First-principles data

HISS predicts that an Mg atom on the Ga site of a Ga dangling bond backed by three N, near the interface of SiO2 on the polar faces of Al0.25Ga0.75N (0.6 Å deep in Al0.25Ga0.75N, measured from interface 1, its cation face (0001) adjoining SiO2) (remark: one site in one model; a metastable level in HSE06; includes a wider rearrangement of the stack; a broken-symmetry spin state; its depth differs with its charge; the same calculation in HSE06 missed its lab check) has a (+2/+1) charge transition level above the VBM of Al0.25Ga0.75N of 0.49 eV.